First-principles data

r²SCAN+D3(BJ) run on Mo2SSe2Te in Cm, sheet, 1 layer finished: cleavage energy = 0.42 J/m2
r2SCAN meta-GGA run on hexagonal PdTe, Nb at the Pd position, 1 of 16 replaced finished: a = 4.193 Å, cell length c = 5.761 Å, average nearest-neighbor distance at the 8-coordinate dopant site = 2.845 Å, relative variation of the volume per atom = 0.911 %
r²SCAN+D3(BJ)-ATM+SOC run on CdHg2Te3 in Cc, no. 9, (010) face, film thickness 6.9 Å (remark: doubtful: it includes the strain energy of another functional's geometry) finished: specific surface energy = 0.31 J/m2
r2SCAN meta-GGA run on ordered Cd0.5Zn0.5Te in R3m, no. 160, Bi at the Cd position, 1 of 7 replaced finished: a = 4.466 Å, cell length c = 22.59 Å, average nearest-neighbor distance at the 4-coordinate dopant site = 3.037 Å, relative variation of the volume per atom = 2.226 %
mBEEF run on Tl2PdClBr3 in Amm2, (010) surface, 20.2 Å film (remark: doubtful: it includes the strain energy of another functional's geometry) finished: specific surface energy = 0.18 J/m2
HSE06 hybrid DFT run on Hf2FePdSb2 in I-42d finished: calculated Eg = 1.19 eV
r2SCAN meta-GGA run on HfZrTiNi4As4 in Pm, Nb substituting for Ti, 1 in 4 finished: density of states N(E) averaged over approximately EF ± 0.4 eV = 0.393 states/eV per atom
HISS run on Hf2Zr2S7Te in Pm, no. 6, vanadium at the Zr position (next to 4 S and 2 Te), 1 of 4 replaced finished: net spin magnetisation per cell = 1.672 μ_B, maximum local spin moment = 1.832 μ_B
optB88-vdW run on MgRuNiAl in F-43m, no. 216, (110) face, film thickness 16.8 Å (remark: doubtful: it includes the strain energy of another functional's geometry) finished: specific surface energy = 1.99 J/m2
MS-B86bl run on ordered GaP0.5As0.5 in R-3m, no. 166 finished: calculated Eg (direct) = 1.154 eV [experimental value: GaP0.5As0.5 (alloy, F-43m): smallest direct gap = 2.04 eV (polycrystal, 1e+17 carriers per cm³, 300 K, electroreflectance)]
HSE06 hybrid DFT run on GeSb2Te4, nanosheet (remark: doubtful) finished: ionization energy = 5.40 eV
DFT (PBEsol) run on Fe5Ni3 in R3m, no. 160 (remark: doubtful) finished: density of states N(E) averaged over approximately EF ± 0.4 eV = 1.333 states/eV per atom, spin polarization near EF = -12.25 %, maximum local spin moment = 2.381 μ_B
PBEsol+DMFT run on hexagonal Mn3Ge in P63/mmc, no. 194, Zn at the Ge position, 1 of 6 replaced finished: largest local d moment surviving at long times in the paramagnet = 3.199 μ_B, max. instantaneous d moment = 3.443 μ_B
MACE-MPA-0 (machine-learned potential) run on Zn2SiO4 in I-42m, (100) surface, 4.7 Å film finished: specific surface energy = 0.78 J/m2
r²SCAN+SOC run on CdGaBiTe in Cm, no. 8 finished: calculated Eg = 0.00 eV
r2SCAN meta-GGA run on Hf2Zr3C5 in C2/m finished: E_f = -1.09 eV/atom
DFT (PBEsol) run on RhPtGa4 in P4/mmm, Pb substituting for Ga, 1 in 16 finished: substitution energy = 1.23 eV
r2SCAN meta-GGA run on ZrMoSi4C6 in Pmm2, no. 25, neutral vacant Zr site, relative to the pure elements, supercell of 48 atoms finished: formation energy E_f = 2.93 eV
r²SCAN+SOC run on Sc5Ag4Sn in P4/mmm, no. 123 finished: density of states N(E) averaged over approximately EF ± 0.4 eV = 0.868 states/eV per atom
DFT (PBEsol) run on RuAuZn2 in P4/mmm finished: density of states N(E) averaged over approximately EF ± 0.4 eV = 0.420 states/eV per atom
MVS run on ScNiAl in P31m, no. 157, neutral vacant Ni site (6-fold site), calculated in a cell of 27 atoms finished: density of states N(E) averaged over approximately EF ± 0.4 eV = 0.597 states/eV per atom
rVV10 run on SnWMoS6 in Cm, no. 8, nanosheet, layer number N = 1 (remark: doubtful: the gap is so narrow that the bands may be inverted) finished: hole effective mass mh* harmonically averaged over directions = 0.536 m0
DFT-LDA run on FeNi4, (100) surface slab, roughly 7 Å in thickness, corresponding to a {211} face of the cubic parent finished: magnetic moment per atom = 1.06 Bohr magnetons per atom
r²SCAN+rVV10 run on monoclinic double perovskite Sr2ScNbO6, (010) face, film thickness 5.7 Å finished: electron affinity χ = 1.40 eV